Simulation summary

[DFT (r2SCAN)] CuFeSe₂ (space group Pna2₁, no. 33): maximum on-site magnetic moment = 3.42 μ_B, volume magnetization μ_0M = 0.00 T, energy gain of the FM state over the most stable alternative spin configuration = -367.9 meV per magnetic atom
[DFT (r2SCAN)] Li₃Fe₃Te₂O₁₂ (space group P1, no. 1): maximum on-site magnetic moment = 3.87 μ_B, volume magnetization μ_0M = 0.00 T, energy gain of the FM state over the most stable alternative spin configuration = -78 meV per magnetic atom
[DFT (PBE)] YCo4Ni (space group P6/mmm): heat of formation = -0.15 eV atom⁻¹
[DFT (r2SCAN)] Mg₂NBr (space group P4/nmm, no. 129): magnetization M = 0.00 μ_B/atom
[r2SCAN+rVV10] CsInBr₃ (space group P2₁/c, no. 14): mass density = 4.39 g/cm3, formation energy ΔE_cp relative to the most competing phases = 21 meV per atom, atomisation energy per atom = 2.99 eV atom⁻¹
[r2SCAN+rVV10] TiMn₂N (space group P4/mmm, no. 123) (remark: the magnetic order is undecided): maximum on-site magnetic moment = 3.26 μ_B, volume magnetization μ_0M = 0.00 T, absolute spin polarisation at the Fermi level = 0.0 %
[LDA force theorem, mean field] KPdCrF₆ (space group R3̄m, no. 166), transition: Néel: Néel temperature in the mean-field approximation (force theorem) = 414 K
[DFT (r2SCAN)] Ca₃Ir₈B₆ (space group Fmmm, no. 69): heat of formation = -0.70 eV atom⁻¹
[G0W0@r2SCAN] ordered In₀.₇₅Ga₀.₂₅P (space group I4̄2m, no. 121), start: r²SCAN: smallest vertical gap minus band gap by single-shot GW on r2SCAN orbitals = 0.00 eV
[r2SCAN+U+rVV10] Fe(OH)₃ (space group Pc, no. 7): computed energy gap = 2.23 eV
[DFT (r2SCAN)] RbNiO2 (space group Cmcm) (remark: the magnetic order is undecided): magnetization M = 0.00 μ_B/atom
[r2SCAN+rVV10] Rb2KYBr6 (space group P42/m): magnetization M = 0.00 μ_B/atom
[vdW-DF-cx] SrCaSeS (space group P4/mmm, no. 123): magnetization M = 0.00 μ_B/atom
[DFT (r2SCAN)] CsSnBr3 (space group P-1): mass density = 4.12 g/cm3, formation energy ΔE_cp relative to the most competing phases = 7 meV per atom, atomisation energy per atom = 2.94 eV atom⁻¹
[DFT (PBE)] Cu₃Co₄O₁₂ (space group Im3̄, no. 204): G = 91 GPa, E = 228 GPa
[a study of an altermagnet's splitting in HSE06 (with r2SCAN's k-mesh correction)] NiCoO(PO₄) (space group C2/c, no. 15) (remark: from a coarse k-mesh): average altermagnetic splitting ⟨ΔE⟩ from HSE06 = 0.075 eV
[DFT (r2SCAN)] Fe₇Sn (space group Im3̄m, no. 229): maximum on-site magnetic moment = 2.85 μ_B, volume magnetization μ_0M = 2.08 T, absolute spin polarisation at the Fermi level = 21 %, energy gain of the FM state over the most stable alternative spin configuration = 156 meV per magnetic atom
[r2SCAN+U] KCoF₄ (space group C2/m, no. 12): heat of formation = -2.50 eV atom⁻¹
[r2SCAN+rVV10] TlNbB2O6 (space group Pmn21): mass density = 5.05 g/cm3, formation energy ΔE_cp relative to the most competing phases = 21 meV per atom, atomisation energy per atom = 6.38 eV atom⁻¹
[r2SCAN+rVV10] Mg₂Al₂SbSe₅ (space group P3̄m1, no. 164): average volume per atom = 24.5 Å3/atom
[DFT (r2SCAN)] InNbTe₂ (space group P6̄m2, no. 187): heat of formation = -0.38 eV atom⁻¹
[DFT (PBEsol)] RbCeGa₈ (space group Cmmm, no. 65): log₁₀ T_Kondo (in K) = 0.3, Ce 4f⁰ weight in the Kondo model = 1 %, mean hybridisation ⟨Δ_4f⟩ from −3 to 0 eV relative to E_F = 62 meV
[DFT (r2SCAN)] NbMnH₇ (space group C2/c, no. 15): magnetization M = 0.00 μ_B/atom
[r2SCAN+rVV10] Mn₅Ni₄Be₂Sb (space group P4/mmm, no. 123): heat of formation = -0.24 eV atom⁻¹